Simulation summary

HSE06 at r²SCAN's lattice gives a magnesium substitutional on silicon (Mg_Si) in 4H-SiC (P63mc) (4H stacking, defect charge -1, approximate C3v local symmetry) a Mg–C separation averaged over 3 neighbours of the defect's magnesium atom (96-site supercell, single-k-point sampling) of 2.069 Å.